First-principles data

Within DFT (LDA), In4LaY (F-43m, #216) is found to have a density of electronic states g(E) within roughly 0.2 eV on either side of the Fermi level of 0.566 states/eV per atom.

Si2CGe (Pmm2, #25) (-1.5% axial strain in the [010] direction) was studied in vdW-DF, where its density of electronic states g(E) within roughly 0.2 eV on either side of the Fermi level equals 0.058 states/eV per atom and its σ_uniaxial (tensile > 0) equals -2.806 GPa.

Within DFT (r2SCAN), BaLaHf2O5 (P4/mmm, #123) is found to have a density of electronic states g(E) within roughly 0.2 eV on either side of the Fermi level of 0.157 states/eV per atom.

Within DFT (LDA), Mn2SnTe4 (Cmmm, #65) (remark: not the ground state) is found to have a density of electronic states g(E) within roughly 0.2 eV on either side of the Fermi level of 0.389 states/eV per atom, a Voigt–Reuss–Hill shear modulus of 27.45 GPa, a Hill Young's modulus EH of 69.46 GPa, a highest spin moment of any atom of 4.253 μB, a Hill-averaged Poisson ratio of 0.265 and a polycrystalline longitudinal elastic wave velocity vl of 3.538 km/s.

Sn6CSi3 (R3m, #160) was studied in hybrid DFT (HSE06) (remark: doubtful: this method may have relaxed the cell to another structure than the given one), where its density of electronic states g(E) within roughly 0.2 eV on either side of the Fermi level equals 0.218 states/eV per atom.

Nb4B2SnTe (P-6m2, #187) (-1.2% axial strain in the [11-20] direction) was studied in hybrid DFT (HSE06), where its density of electronic states g(E) within roughly 0.2 eV on either side of the Fermi level equals 0.317 states/eV per atom, its elastic strain energy equals 1.487 meV atom⁻¹ and its σ_uniaxial (tensile > 0) equals -2.659 GPa.

Hf4PtPd (P4/mmm, #123) (+1.2% axial strain in the [001] direction) was studied in r2SCAN+SOC, where its density of electronic states g(E) within roughly 0.2 eV on either side of the Fermi level equals 0.558 states/eV per atom, its elastic strain energy equals 0.614 meV atom⁻¹ and its σ_uniaxial (tensile > 0) equals 1.022 GPa.

ZrTi3O2S2 (P3m1) was studied in optB88-vdW, where its density of electronic states g(E) within roughly 0.2 eV on either side of the Fermi level equals 0.707 states/eV per atom.

Sr2CaRuSe6 (I4/m, #87) was studied in r2SCAN+D3(BJ)-ATM, where its density of electronic states g(E) within roughly 0.2 eV on either side of the Fermi level equals 0.209 states/eV per atom.

CoNi3In4 (Im-3m, #229) was studied in r2SCAN+rVV10, where its density of electronic states g(E) within roughly 0.2 eV on either side of the Fermi level equals 0.339 states/eV per atom, its spin polarization around the Fermi energy equals -7.27 % and its highest spin moment of any atom equals 1.516 μB.

Within HSE03, Hf3VC4 (Pm-3m, #221) is found to have a density of electronic states g(E) within roughly 0.2 eV on either side of the Fermi level of 0.253 states/eV per atom.

FeRhNi (I4mm) was studied in BLYP, where its density of electronic states g(E) within roughly 0.2 eV on either side of the Fermi level equals 1.323 states/eV per atom, its average Fermi velocity equals 2.980 10⁵ m/s, its spin polarization around the Fermi energy equals 6.25 % and its highest spin moment of any atom equals 2.555 μB.

Ti2Ge (P4/nmm, #129) was studied in r2SCAN+SOC, where its density of electronic states g(E) within roughly 0.2 eV on either side of the Fermi level equals 0.845 states/eV per atom and its relative energy E_rel (reference: P-62m structure) equals 35.30 meV atom⁻¹.

Mg2YAs2 (P-3m1, #164) was studied in DFT (LDA), where its density of electronic states g(E) within roughly 0.2 eV on either side of the Fermi level equals 0.327 states/eV per atom.

Ba2Zn2SnAs (P-6m2) (on the lattice of Ba2Au2SnAs) was studied in AM05, where its density of electronic states g(E) within roughly 0.2 eV on either side of the Fermi level equals 0.743 states/eV per atom.

Nb (Fd-3m) was studied in OFR2, where its density of electronic states g(E) within roughly 0.2 eV on either side of the Fermi level equals 1.009 states/eV per atom.

Within HISS, SrPdZnGa (R3m) is found to have a density of electronic states g(E) within roughly 0.2 eV on either side of the Fermi level of 0.394 states/eV per atom and an average Fermi velocity of 6.148 10⁵ m/s.

Within MS1, Mo3HfCN3 (P4mm, #99) (lattice fixed to that of Ti3HfCN3) is found to have a density of electronic states g(E) within roughly 0.2 eV on either side of the Fermi level of 0.529 states/eV per atom.

MoGeO2 (C2/m, #12) (-1% isotropic strain within the (010) plane) was studied in TPSS (remark: doubtful), where its density of electronic states g(E) within roughly 0.2 eV on either side of the Fermi level equals 0.336 states/eV per atom.

Within hybrid DFT (HSE06), In3BP3Sb (P3m1) is found to have a density of electronic states g(E) within roughly 0.2 eV on either side of the Fermi level of 0.081 states/eV per atom.

Mo (Ibam) was studied in DFT (r2SCAN), where its density of electronic states g(E) within roughly 0.2 eV on either side of the Fermi level equals 1.022 states/eV per atom.

AgRu7 (P4/mmm, #123) was studied in hybrid DFT (HSE06), where its density of electronic states g(E) within roughly 0.2 eV on either side of the Fermi level equals 0.796 states/eV per atom.

LiBa2RuO6 (Fm-3m) was studied in DFT-PBEsol, where its density of electronic states g(E) within roughly 0.2 eV on either side of the Fermi level equals 0.542 states/eV per atom, its Voigt–Reuss–Hill shear modulus equals 49.88 GPa, its Hill Young's modulus EH equals 127.7 GPa, its C11 equals 144.3 GPa, its C12 equals 73.35 GPa and its C44 equals 62.70 GPa.

Within BEEF-vdW, W2CoCu (Pmm2, #25) is found to have a density of electronic states g(E) within roughly 0.2 eV on either side of the Fermi level of 0.831 states/eV per atom and an average Fermi velocity of 3.225 10⁵ m/s.

Within r2SCAN+D3(BJ)-ATM+SOC, WMoSi2 (Imm2, #44) is found to have a density of electronic states g(E) within roughly 0.2 eV on either side of the Fermi level of 0.344 states/eV per atom and an average Fermi velocity of 4.440 10⁵ m/s.

Within DFT (LDA), Mo3AsP2 (P-6m2, #187) (lattice fixed to that of Ta3AsP2) is found to have a density of electronic states g(E) within roughly 0.2 eV on either side of the Fermi level of 0.487 states/eV per atom.

Within PBEsol+U, YIr (P63/mmc, #194) (remark: doubtful) is found to have a density of electronic states g(E) within roughly 0.2 eV on either side of the Fermi level of 0.973 states/eV per atom.

HfZrPt2Ga4 (Amm2) (at 8 GPa) was studied in DFT (r2SCAN), where its density of electronic states g(E) within roughly 0.2 eV on either side of the Fermi level equals 0.319 states/eV per atom.

Mo2RhCu (Pmmm) (on the lattice of Mo2RhPt) was studied in rSCAN, where its density of electronic states g(E) within roughly 0.2 eV on either side of the Fermi level equals 0.666 states/eV per atom and its average Fermi velocity equals 4.572 10⁵ m/s.

Within SCAN, Ca2PdAuP2 (P-6m2, #187) is found to have a density of electronic states g(E) within roughly 0.2 eV on either side of the Fermi level of 0.184 states/eV per atom.

VCu (Pmma) was studied in DFT (r2SCAN), where its density of electronic states g(E) within roughly 0.2 eV on either side of the Fermi level equals 0.736 states/eV per atom, its average Fermi velocity equals 3.542 10⁵ m/s, its polarization-averaged intraband plasma energy equals 4.898 eV and its orientation-averaged ρλ product equals 9.126 10⁻¹⁶ Ω m².

Ta3Hg (Pm-3n, #223) was studied in LDA+SOC, where its density of electronic states g(E) within roughly 0.2 eV on either side of the Fermi level equals 1.390 states/eV per atom.